Simulation summary

With r2SCAN meta-GGA, we obtain for interstitial H next to interstitial H in alpha-Al2O3 (R-3c) (charge 0) (remark: such values missed their lab check, which had only other elements) an initial-state Al 2p core-level shift (CLS) in binding energy vs. pristine bulk, mean over 2 atoms 1.9 Å from the defect centre of 0.33 eV and an initial-state Al 2p core-level shift (CLS) in binding energy vs. pristine bulk, mean over 6 atoms 2.8 Å from the defect centre of 0.07 eV.

Calculations on an In substitutional on Al in wurtzite AlN (P6₃mc) (q = 0) with r2SCAN meta-GGA (remark: such values missed their lab check, which had only other elements) yield an initial-state Al 2p core-level binding energy shift relative to the pristine crystal, averaged over 5 atoms at 3.1 Å from the defect center (lower value of 2 inequivalent site types at that distance) of -0.06 eV, an Al 2p BE(defective) − BE(pristine), initial state only, 3-atom mean for the higher-valued of 2 kinds of site at 3.1 Å from the defect centre of -0.03 eV, an initial-state Al 2p core-level shift (CLS) in binding energy vs. pristine bulk, mean over 4 atoms 3.2 Å from the defect centre of -0.08 eV and an Al 2p initial-state CLS (binding-energy scale, perfect-crystal reference) of one atom at a distance of 5.0 Å from the defect centre of 0.09 eV.